Calculated properties

Task: estimate the DFT (r2SCAN) result for Lu3ScS8 (lutetium scandium sulfide) in P1.
Answer: hole effective mass (harmonic mean over directions) 0.837 m₀

Task: estimate the AM05 result for LaScO3 (lanthanum scandium oxide) in P2_1/m (remark: doubtful).
Answer: hole effective mass (harmonic mean over directions) 2.025 m₀